Calculated properties

According to r2SCAN, ClO2SbSr (space group #11) has an enthalpy of formation of -2.32 eV per atom.
According to PBEsol+DMFT, GaIr2Mo (space group #123) has a max. long-lived d moment (PM state) of 0.122 μB, an instantaneous d-shell moment (maximum over sites) of 1.766 μB and a quasiparticle mass enhancement of 1.077.
According to MACE-MPA-0 (machine-learned potential), NaTmSe2 (space group R-3m) has a second-order elastic constant C44 of 19.76 GPa, a highest zone-center phonon frequency of the computed cell of 179.9 cm⁻¹, a Hill-averaged Poisson ratio of 0.231, a longitudinal wave speed cL in a polycrystal of 3.525 km/s, a transverse elastic wave velocity in the polycrystal of 2.086 km/s and a Debye temperature (elastic) of 233.7 K.
According to vdW-DF3-opt1, A15 W3Si (space group Pm-3n) has a cell volume per atom of 14.8 A^3/atom.